compound & symmetry & functional & remark & highest optical phonon frequency at Γ [cm-1] \\
\hline
Ba$_{2}$PdGe & R3m & PBEsol & without LO-TO splitting & 182 \\
CuSnBiTe3 & P21/m & PBEsol & without LO-TO splitting & 220 \\